Simulation summary

gas-phase reaction InCl2(O2CH) → InCl2 + O2CH | a collision-limit estimate on PBE0-D3(BJ) (remark: not checked against measurements) | log10 of an upper bound on the high-pressure rate constant in s⁻¹ (200 °C) -21.0 | log10 of an upper bound on the high-pressure rate constant in s⁻¹ (300 °C) -13.9 | log10 of an upper bound on the high-pressure rate constant in s⁻¹ (400 °C) -8.9
gas-phase reaction Mg(NEt2)2 → Mg(NEt2) + NEt2 | a collision-limit estimate on r²SCAN-D4//PBE0-D3(BJ) (remark: not checked against measurements) | log10 of an upper bound on the high-pressure rate constant in s⁻¹ (200 °C) -10.6 | log10 of an upper bound on the high-pressure rate constant in s⁻¹ (300 °C) -5.3 | log10 of an upper bound on the high-pressure rate constant in s⁻¹ (400 °C) -1.6
gas-phase reaction [InI]2 → 2 InI | a collision-limit estimate on r²SCAN-D4//PBE0-D3(BJ) (remark: not checked against measurements) | log10 of an upper bound on the high-pressure rate constant in s⁻¹ (200 °C) 7.3 | log10 of an upper bound on the high-pressure rate constant in s⁻¹ (300 °C) 9.0 | log10 of an upper bound on the high-pressure rate constant in s⁻¹ (400 °C) 10.1
gas-phase reaction AuMe(vtms) → AuMe + SiMe3(vinyl), vtms: vinyltrimethylsilane | a collision-limit estimate on r²SCAN-D4//PBE0-D3(BJ) (remark: not checked against measurements) | log10 of an upper bound on the high-pressure rate constant in s⁻¹ (200 °C) 3.1 | log10 of an upper bound on the high-pressure rate constant in s⁻¹ (300 °C) 5.7 | log10 of an upper bound on the high-pressure rate constant in s⁻¹ (400 °C) 7.5
gas-phase reaction Ru(CO)4(NCMe) → Ru(CO)4 + MeCN, NCMe: acetonitrile | a collision-limit estimate on CCSD(T)//PBE0-D3(BJ) (remark: not checked against measurements) | log10 of an upper bound on the high-pressure rate constant in s⁻¹ (200 °C) 9.2 | log10 of an upper bound on the high-pressure rate constant in s⁻¹ (300 °C) 10.7 | log10 of an upper bound on the high-pressure rate constant in s⁻¹ (400 °C) 11.8
gas-phase reaction BF2Cl → BFCl + F | a collision-limit estimate on ωB97M(2)//PBE0-D3(BJ) (remark: not checked against measurements) | log10 of an upper bound on the high-pressure rate constant in s⁻¹ (200 °C) -59.5 | log10 of an upper bound on the high-pressure rate constant in s⁻¹ (300 °C) -46.1 | log10 of an upper bound on the high-pressure rate constant in s⁻¹ (400 °C) -36.6
gas-phase reaction SnCl3(OtBu) → SnCl3 + OtBu | a collision-limit estimate on r²SCAN-D4//PBE0-D3(BJ) (remark: not checked against measurements) | log10 of an upper bound on the high-pressure rate constant in s⁻¹ (200 °C) -12.0 | log10 of an upper bound on the high-pressure rate constant in s⁻¹ (300 °C) -6.5 | log10 of an upper bound on the high-pressure rate constant in s⁻¹ (400 °C) -2.6
gas-phase reaction [AlI3]2 → 2 AlI3 | a collision-limit estimate on ωB97M(2)//PBE0-D3(BJ) (remark: not checked against measurements) | log10 of an upper bound on the high-pressure rate constant in s⁻¹ (200 °C) 7.8 | log10 of an upper bound on the high-pressure rate constant in s⁻¹ (300 °C) 9.8 | log10 of an upper bound on the high-pressure rate constant in s⁻¹ (400 °C) 11.2
the gas-phase reaction SiCl2(NH2)2 → SiCl2(NH2) + NH2 | a collision-limit estimate on CCSD(T)//PBE0-D3(BJ) (remark: not checked against measurements) | log10 of an upper bound on the high-pressure rate constant in s⁻¹ (200 °C) -32.4 | log10 of an upper bound on the high-pressure rate constant in s⁻¹ (300 °C) -23.5 | log10 of an upper bound on the high-pressure rate constant in s⁻¹ (400 °C) -17.2
gas-phase reaction Zr(NMe2)(OiPr)3 → Zr(NMe2)(OiPr)2 + OiPr | a collision-limit estimate on r²SCAN-D4//PBE0-D3(BJ) (remark: not checked against measurements) | log10 of an upper bound on the high-pressure rate constant in s⁻¹ (200 °C) -30.1 | log10 of an upper bound on the high-pressure rate constant in s⁻¹ (300 °C) -21.3 | log10 of an upper bound on the high-pressure rate constant in s⁻¹ (400 °C) -15.1
gas-phase reaction TaF(OH)4 → Ta(OH)4 + F | a collision-limit estimate on r²SCAN-D4//PBE0-D3(BJ) (remark: not checked against measurements) | log10 of an upper bound on the high-pressure rate constant in s⁻¹ (200 °C) -48.4 | log10 of an upper bound on the high-pressure rate constant in s⁻¹ (300 °C) -36.8 | log10 of an upper bound on the high-pressure rate constant in s⁻¹ (400 °C) -28.6
gas-phase reaction Ti(NMe2)3(dmae) → Ti(NMe2)3 + dmae, dmae: 2-dimethylaminoethoxo | a collision-limit estimate on ωB97M(2)//PBE0-D3(BJ) (remark: not checked against measurements) | log10 of an upper bound on the high-pressure rate constant in s⁻¹ (200 °C) -29.1 | log10 of an upper bound on the high-pressure rate constant in s⁻¹ (300 °C) -20.3 | log10 of an upper bound on the high-pressure rate constant in s⁻¹ (400 °C) -14.2
gas-phase reaction PHMe2 → PMe2 + H | a collision-limit estimate on r²SCAN-D4//PBE0-D3(BJ) (remark: not checked against measurements) | log10 of an upper bound on the high-pressure rate constant in s⁻¹ (200 °C) -18.6 | log10 of an upper bound on the high-pressure rate constant in s⁻¹ (300 °C) -12.4 | log10 of an upper bound on the high-pressure rate constant in s⁻¹ (400 °C) -8.1
gas-phase reaction GaMe2(NiPr2) → GaMe2 + NiPr2 | a collision-limit estimate on ωB97M(2)//PBE0-D3(BJ) (remark: not checked against measurements) | log10 of an upper bound on the high-pressure rate constant in s⁻¹ (200 °C) -17.0 | log10 of an upper bound on the high-pressure rate constant in s⁻¹ (300 °C) -10.6 | log10 of an upper bound on the high-pressure rate constant in s⁻¹ (400 °C) -6.1
the gas-phase reaction MgCp(NHMe) → MgCp + NHMe | a collision-limit estimate on CCSD(T)//PBE0-D3(BJ) (remark: not checked against measurements) | log10 of an upper bound on the high-pressure rate constant in s⁻¹ (200 °C) -16.7 | log10 of an upper bound on the high-pressure rate constant in s⁻¹ (300 °C) -10.7 | log10 of an upper bound on the high-pressure rate constant in s⁻¹ (400 °C) -6.4
gas-phase reaction BMe2(NEt2) → BMe2 + NEt2 | a collision-limit estimate on PBE0-D3(BJ) (remark: not checked against measurements) | log10 of an upper bound on the high-pressure rate constant in s⁻¹ (200 °C) -34.0 | log10 of an upper bound on the high-pressure rate constant in s⁻¹ (300 °C) -24.5 | log10 of an upper bound on the high-pressure rate constant in s⁻¹ (400 °C) -17.8
the gas-phase reaction InMe2(OPh) → InMe2 + OPh | a collision-limit estimate on CCSD(T)//PBE0-D3(BJ) (remark: not checked against measurements) | log10 of an upper bound on the high-pressure rate constant in s⁻¹ (200 °C) -12.7 | log10 of an upper bound on the high-pressure rate constant in s⁻¹ (300 °C) -7.0 | log10 of an upper bound on the high-pressure rate constant in s⁻¹ (400 °C) -3.1
gas-phase reaction HfF2(OH)2 → HfF2(OH) + OH | a collision-limit estimate on PBE0-D3(BJ) (remark: not checked against measurements) | log10 of an upper bound on the high-pressure rate constant in s⁻¹ (200 °C) -41.4 | log10 of an upper bound on the high-pressure rate constant in s⁻¹ (300 °C) -31.2 | log10 of an upper bound on the high-pressure rate constant in s⁻¹ (400 °C) -24.0
the gas-phase reaction Co(CO)2(NO)(NMe3) → Co(CO)2(NO) + NMe3 | a collision-limit estimate on r²SCAN-D4//PBE0-D3(BJ) (remark: not checked against measurements; the program warned about an electronic state) | log10 of an upper bound on the high-pressure rate constant in s⁻¹ (200 °C) 5.3 | log10 of an upper bound on the high-pressure rate constant in s⁻¹ (300 °C) 7.7 | log10 of an upper bound on the high-pressure rate constant in s⁻¹ (400 °C) 9.4
gas-phase reaction FeCpCl(CO)2 → FeCpCl(CO) + CO | a collision-limit estimate on r²SCAN-D4//PBE0-D3(BJ) (remark: not checked against measurements; a ground state's spin is unsure) | log10 of an upper bound on the high-pressure rate constant in s⁻¹ (200 °C) 3.2 | log10 of an upper bound on the high-pressure rate constant in s⁻¹ (300 °C) 6.0 | log10 of an upper bound on the high-pressure rate constant in s⁻¹ (400 °C) 7.9
gas-phase reaction Si(SiH3)F3 → Si(SiH3)F2 + F | a collision-limit estimate on PBE0-D3(BJ) (remark: not checked against measurements) | log10 of an upper bound on the high-pressure rate constant in s⁻¹ (200 °C) -52.2 | log10 of an upper bound on the high-pressure rate constant in s⁻¹ (300 °C) -39.9 | log10 of an upper bound on the high-pressure rate constant in s⁻¹ (400 °C) -31.3
the gas-phase reaction [Mo(OEt)4]2 → 2 Mo(OEt)4 | a collision-limit estimate on ωB97M(2)//PBE0-D3(BJ) (remark: not checked against measurements; a ground state's spin is unsure) | log10 of an upper bound on the high-pressure rate constant in s⁻¹ (200 °C) -1.2 | log10 of an upper bound on the high-pressure rate constant in s⁻¹ (300 °C) 2.8 | log10 of an upper bound on the high-pressure rate constant in s⁻¹ (400 °C) 5.6
the gas-phase reaction Ti(NMe2)3(OH) → Ti(NMe2)3 + OH | a collision-limit estimate on r²SCAN-D4//PBE0-D3(BJ) (remark: not checked against measurements) | log10 of an upper bound on the high-pressure rate constant in s⁻¹ (200 °C) -36.8 | log10 of an upper bound on the high-pressure rate constant in s⁻¹ (300 °C) -27.4 | log10 of an upper bound on the high-pressure rate constant in s⁻¹ (400 °C) -20.8
the gas-phase reaction SnF → Sn + F | a collision-limit estimate on ωB97M(2)//PBE0-D3(BJ) (remark: not checked against measurements; spin-orbit coupling is treated only roughly) | log10 of an upper bound on the high-pressure rate constant in s⁻¹ (200 °C) -36.8 | log10 of an upper bound on the high-pressure rate constant in s⁻¹ (300 °C) -27.8 | log10 of an upper bound on the high-pressure rate constant in s⁻¹ (400 °C) -21.5